{"compound": "rhombohedral UCaSb2", "space_group": "R-3m, no. 166", "method": "r2SCAN meta-GGA", "bulk modulus [GPa]": 50}
{"compound": "rhombohedral AgNaF2", "space_group": "R-3m, no. 166", "method": "r2SCAN+rVV10", "energy of formation [eV/atom]": -2.06}
{"compound": "cubic BeLiSb", "space_group": "F-43m, no. 216", "method": "r2SCAN meta-GGA", "energy of formation [eV/atom]": -0.34}
{"compound": "tetragonal VCd28Li3Se32", "space_group": "P-42m, no. 111", "system": "Ag interstitial", "method": "r2SCAN meta-GGA", "binding energy of one added Ag atom [eV]": 0.11, "volume that one added Ag atom takes up [Å³]": 13.9, "change of the cell's net moment with one Ag atom added [μB]": 1}
{"compound": "BiZnO3", "space_group": "R3", "method": "r2SCAN meta-GGA", "shear modulus [GPa]": 34, "Young's modulus [GPa]": 95}
{"compound": "orthorhombic AlScBeZnO5", "space_group": "Pbam, no. 55", "system": "(001) facet", "method": "r2SCAN meta-GGA", "surface energy [J/m2]": 1.38}
{"compound": "monoclinic TiAs2O7", "space_group": "P2_1/c, no. 14", "system": "neutral vacancy on the O sublattice", "method": "r2SCAN meta-GGA", "change of the net moment by a vacancy [μB]": 0.00}
{"compound": "trigonal Al2PdIr3NiZr2RbAs2", "space_group": "P3m1, no. 156", "method": "r2SCAN meta-GGA", "density [g/cm³]": 9.03, "cohesive energy [eV/atom]": 5.46, "states at Fermi level [per eV per atom]": 0.281}